First-principles data

the reaction IrCl(CO)3* → Ir(CO)3* + Cl* on Ir(111) precovered with 5.8 CH3 per nm², 1.03 nm² cell; r2SCAN+rVV10//rev-vdW-DF2 (remark: the same calculation in rev-vdW-DF2 missed its lab check on clean surfaces' barriers; no saddle, as the path falls straight to the products); top of the proposed energy profile, with the gas-phase reactant as the zero of energy -2.76 eV
zinc-blende ZnSe (F-43m), Pb on Zn's site, charge +2, atom: Zn with 4 Se at 2.42 to 2.53 Å, 4.1 Å from the defect; HSE06 ΔSCF on r2SCAN geometries (remark: such values missed their lab check, which had only other elements); Zn 2p core-level binding energy shift from the defect-free crystal 0.74 eV
hydroxyl-terminated monoclinic HfO2(-111) with 2.3 terminal and 2.3 bridged OH per nm², band of the Si-O stretch of O bonded to Hf and Si (one mode per cell) at the reacting site after the step O-H* + Si(nPr)Cl3 → O-Si(nPr)Cl2* + HCl, 1.3 nm² cell; rev-vdW-DF2 (remark: the product may have lower forms); mean bond distance of the stretching bonds 1.657 Å
a-InGaZnO (In:Ga:Zn = 2:1:2), O atom (neighbours Ga at 1.88 Å (which has 5 O), Zn at 2.04 Å (4 O), In at 2.18 Å (4 O), In at 2.25 Å (6 O); 2.43 Å from the defect) at an O vacancy (charge +2; the missing O was bonded to 2 In and 1 Zn; nearest metals In at 1.7 Å, In at 2.4 Å, Zn at 2.8 Å, Ga at 3.1 Å and Zn at 3.5 Å), 1 eV broadening, energy scale calibrated to ZnO's measured peak; r2SCAN with a full core hole (remark: such values missed their lab check; a learned potential made the glass); X-ray absorption onset E_onset at the O K edge (0.25 Mb criterion) 532.19 eV; O K-edge absorption centroid position in the 528–548 eV window 538.27 eV; position of the 1st of 2 absorption peaks at the O K edge 534.6 eV; O K-edge XAS peak position (peak 2 of 2) 537.6 eV
a-InZnO (In:Zn = 1:5), O atom (bonded to 4 Zn; 3.27 Å from the defect) at an O vacancy with one H 3.5 Å away (charge -1; as H on metal; the missing O was bonded to 1 In and 3 Zn; the metals nearest to the vacant site are In at 1.6 Å, Zn at 1.9 Å, Zn at 2.6 Å, Zn at 2.6 Å and Zn at 3.0 Å); r2SCAN (remark: not checked against measurements; a learned potential made the glass; metals trap two of the electrons, and in HSE06 such forms are almost never as stable as charge +1; includes a lasting rearrangement of the glass; without the cell's charged background, about 0.2 eV higher per unit of positive charge; with the core hole its sign may differ); O 1s BE shift (initial state only) vs. mean O BE of the defect-free film -0.22 eV; initial-state ΔBE(O 1s) vs. the same atom without the defect 0.11 eV
reaction AlH3(N(CH3)3)* → AlH3* + N(CH3)3* on Al-terminated D023-ZrAl3(110); RPBE//rev-vdW-DF2 (remark: this method puts whole depositions too far uphill); reaction energy for separately adsorbed reactants and products -0.22 eV
hafnon (HfO4Si), fluorine atom occupying an oxygen lattice site paired with hydrogen at an interstitial site, charge +1, spin 1/2, about C1 symmetry, nucleus: O with 1 Si at 1.64 Å and 2 Hf at 2.14 to 2.27 Å, 2.19 Å from the atom with the most spin; PBEsol on HSE06 geometries (remark: this charge is never the stable one); a_iso(¹⁷O) -23.4 MHz; anisotropic ¹⁷O hyperfine coupling constant b (A∥ = a + 2b) -7.90 MHz; net unpaired spin inside the atomic Voronoi polyhedron 0.047 electrons
NTa (Fm-3m), free-standing 0.44 nm thick (100) film, 2 atomic layers, 300 K, current along [001]; RPBE on rescaled r2SCAN geometries (remark: not checked against measurements); ballistic conductance normalised to width 8.77 G₀/nm; specific ballistic conductance Gb/A 1.53 ×10¹⁵ S/m²; Sharvin conductance per unit area relative to the bulk value 1.05; relative conductivity σ/σ_bulk (constant-τ approximation, same τ for both) 0.874
c-BP, carbon at an interstitial site, neutral, 1e20 defects/cm³; r2SCAN + T-matrix and Boltzmann transport (remark: this method missed its lab check); average rate of phonon scattering by defects at 1.5 THz 0.44 ns⁻¹; average rate of phonon scattering by defects at 2 THz 1.6 ns⁻¹; average rate of phonon scattering by defects at 3 THz 12 ns⁻¹; average rate of phonon scattering by defects at 4 THz 83 ns⁻¹; average rate of phonon scattering by defects at 6 THz 230 ns⁻¹; average rate of phonon scattering by defects at 8 THz 130 ns⁻¹
solid C2H9B3Cl2N4 (SMILES CN(C)B1NB(Cl)NB(Cl)N1), molecular crystal, space group P-1, 4 formula units per primitive cell; PBE0-D4//rev-vdW-DF2 (remark: the same calculation in rev-vdW-DF2 missed its lab check on differences between like compounds; melting and decomposition are ignored; a very soft mode may overstate the entropy and pressure); log10 of the vapor pressure in Pa at 25 °C 0.8; log10 of the vapor pressure in Pa at 50 °C 2.0; log10 of the vapor pressure in Pa at 100 °C 3.8; log10 of the vapor pressure in Pa at 150 °C 5.1; T_sub at a vapor pressure of 1 Torr 327 K
SiF4(ads) → SiF3(ads) + F(ads) on tetragonal WSi2(112) (Si termination, Si precoverage 14.5 nm⁻²), 1.24 nm² cell; r2SCAN+rVV10//rev-vdW-DF2 (remark: the same calculation in rev-vdW-DF2 missed its lab check on clean surfaces' barriers; the surface itself rearranges; an adsorbed state may be short-lived; the barrier may be far too high, as the path may not begin at the reactant's lowest pose; the search may have missed a lower arrangement of the layer; DFT didn't follow the whole path); reverse activation barrier from the separately adsorbed products 1.80 eV
Mg at the Mo(110)/N-terminated wurtzite AlN(000-1) coincidence interface, most stable site, one solute atom per 0.84 nm², matched at 6:5 surface cells, rotated by 19.5°, AlN strained by 1.4% and -0.6%; r2SCAN (remark: an idealized interface, with no sites tried inside the AlN); closest Mg-N separation at the solute atom 2.29 Å; closest Mg-Al separation at the solute atom 2.69 Å; closest Mg-Mo separation at the solute atom 2.81 Å; net atomic charge of the Mg solute (Bader) 1.61 e; Voronoi volume of the Mg solute 15.3 Å^3
BN (F-43m), Mn migration by the interstitial mechanism, path: the lowest for long-range travel, charge +2; PBEsol (remark: a change of spin could lower the barrier; a rival form or path lies close; not checked against measurements); lowest principal value of the migration dipole tensor, P_saddle − ⟨P_ground⟩ with the ground state averaged over its orientations (positive when it dilates the lattice) -17.2 eV; intermediate principal value of the saddle-point elastic dipole tensor relative to the orientation-averaged ground state (positive = expansive) 9.1 eV; maximum eigenvalue of the elastic dipole difference P_saddle − ⟨Pgs⟩, with ⟨ ⟩ the average over orientations (positive = expansive) 17.6 eV
alpha-Ge, substitutional gallium dopant paired with oxygen at an interstitial site, at the measured lattice, charge -1; r2SCAN; q_Bader(Ge) for one atom 1.0 Å from the defect center 0.46 e; q_Bader(Ge) for one atom 2.8 Å from the defect center 0.57 e; average Bader charge of 2 Ge atoms 3.1 Å from the defect center -0.01 e; average Bader charge of 2 Ge atoms 3.3 Å from the defect center -0.08 e; average Bader charge of 2 Ge atoms 3.7 Å from the defect center -0.03 e; q_Bader(Ge) for one atom 3.8 Å from the defect center -0.09 e
a-InGaZnO (In:Ga:Zn = 4:1:1), 11 non-hydroxyl O atoms (those within 4 Å of the defect) at interstitial H (charge +1; as a hydroxyl; nearest metals In at 2.5 Å, In at 2.5 Å, In at 2.8 Å, In at 3.0 Å and In at 3.3 Å); r2SCAN (remark: not checked against measurements; a learned potential made the glass; without the cell's charged background, about 0.2 eV higher per unit of positive charge); mean initial-state chemical shift in O 1s binding energy with respect to the same sites in the defect-free host 0.10 eV
gaseous SnCl3(NEt2), name: trichloro(diethylamido)tin; G0W0@ωB97X-D3(BJ)//ωB97X-D3(BJ) (remark: not checked against measurements); binding energy of the occupied level numbered 14 from the HOMO, degenerate sets counted once 17.2 eV; binding energy of the occupied level numbered 15 from the HOMO, degenerate sets counted once 19.9 eV; binding energy of the occupied level numbered 16 from the HOMO, degenerate sets counted once 21.1 eV; binding energy of the occupied level numbered 17 from the HOMO, degenerate sets counted once 23.4 eV; binding energy of the occupied level numbered 18 from the HOMO, degenerate sets counted once 24.8 eV; binding energy of the occupied level numbered 19 from the HOMO, degenerate sets counted once 24.9 eV
a-InGaO (In:Ga = 1:5), O atom (bonded to 3 Ga at 1.88 to 2.06 Å), defect-free, quenched sample 5; HSE06 on r2SCAN geometries (remark: such values missed their lab check; a learned potential made the glass); NQCC C_Q for ¹⁷O 3.07 MHz
clean rutile GeO2(110) slab, ordered monolayer of the alcohol C8H18O (R-OH → RO* + H*, R = octyl, H* on a surface anion), 2.8 molecules per nm², 1 per cell; rev-vdW-DF2 (remark: sensitive to the slab's thickness); total number of gauche linkages in the tails 0 per cell; average number of bonds anchoring the adsorbate to the surface 1 per molecule; d(O_mol–Ge_surf) 1.86 Å
amorphous In-Zn oxide (In:Zn = 1:3), O atom (bonded to 2 In and 1 Zn; 3.97 Å from the defect) at an O vacancy with one H 2.2 Å away (charge -1; as H on metal; the missing O was bonded to 1 In and 3 Zn; the metals nearest to the vacant site are Zn at 1.6 Å, In at 1.9 Å, Zn at 2.1 Å, Zn at 2.2 Å and Zn at 3.2 Å); r2SCAN (remark: such values missed their lab check; a learned potential made the glass; the structure isn't a minimum in HSE06; it may ionize in a larger cell; metals trap two of the electrons, and in HSE06 such forms are almost never as stable as charge +1; the sign means little, as η is near 1); NQCC C_Q for ¹⁷O 3.87 MHz; EFG asymmetry parameter η 0.91
antipolar orthorhombic (Pbca) HfO2 doped with 12.5 cat.% Y, charge-compensated by oxygen vacancies on 3.12% of the O sites, clamped to the polar phase's (111) plane at +2% biaxial strain, in its own lowest orientation, one quasi-random Hf28Y4O62 cell; r2SCAN (remark: not checked against measurements); min(apc, bpc, cpc) 5.105 Å; intermediate-length cell edge in the pseudocubic setting 5.163 Å; long-axis lattice parameter of the pseudocubic cell 5.271 Å
*CH3CH2I → *CH2CH2I + *H on CH2CHCH2*-precovered Rh(111), 3.0 CH2CHCH2* nm⁻², 1.01 nm² cell; r2SCAN+rVV10//rev-vdW-DF2 (remark: the same calculation in rev-vdW-DF2 missed its lab check on clean surfaces' barriers; the slab's lower magnetic state isn't used); reaction barrier measured from the adsorbed reactant 0.94 eV; TS energy shift, covered minus clean surface, gas-referenced 1.12 eV
PTa (I41md), free-standing 0.57 nm thick (001) film, 4 atomic layers, unlike faces with the top one Ta-terminated, with 9 F atoms/nm² adsorbed in an ordered layer on the top face, 300 K, current along the less conductive in-plane <100> axis; RPBE on rescaled r2SCAN geometries (remark: not checked against measurements); ballistic conductance normalised to width 2.45 G₀/nm; specific ballistic conductance Gb/A 0.331 ×10¹⁵ S/m²; Sharvin conductance per unit area relative to the bulk value 6.56; relative conductivity σ/σ_bulk (constant-τ approximation, same τ for both) 3.45
non-crystalline SiCN hydrogenated to 21 at.% H (cell formula Si46N32C26H28), reaction Si-C + H2 → Si-H + H-C of one molecule with one Si-C bond, at one 1.96 Å bond picked as typical, with the attacked Si bonded to 3 N and 1 C, and the leaving C to 4 Si at angles of 111°, 122° and 127° to the bond; transition-state theory on r2SCAN+rVV10 (remark: not checked against measurements; the glass is a bond-switching model; other bonds change too; no tunnelling or back reaction); log10 of the attempt frequency in s⁻¹ at 25 °C, including the zero-point energy factor 11.9; log10 of the attempt frequency in s⁻¹ at 400 °C, including the zero-point energy factor 11.7; log10 of the attempt frequency in s⁻¹ at 900 °C, including the zero-point energy factor 11.5
the aqueous half-reaction [Cu(C6H4O2)2]²⁻ + e⁻ ⇌ [Cu(C6H4O2)2]³⁻, ligand, in any protonation state: catecholate; PBE0-D3(BJ)/SMD//B3LYP-D4 with 12 explicit outer waters (remark: the method's mean absolute error on like measurements is 0.19 V); standard reduction potential E° versus the standard hydrogen electrode -0.82 V